Computed values

SCAN gives ScInN2 [P3m1] a mean electron effective mass of 0.21 m_e.